formula  case  theory  remark  ¹⁷O NMR quadrupolar coupling parameter C_Q [MHz]
amorphous InGaZnO4 (cooled at 3 K/ps)  O atom (bonded to 2 In, 1 Ga and 1 Zn; 3.24 Å from the defect) at an O vacancy holding one H (charge +1; as H on metal; the missing O was bonded to 3 In; nearest metals In at 1.9 Å, In at 2.2 Å, In at 2.3 Å, Ga at 2.9 Å and Ga at 3.5 Å)  HSE06 on r2SCAN geometries  such values missed their lab check; a learned potential made the glass; the sign means little, as η is near 1  -1.85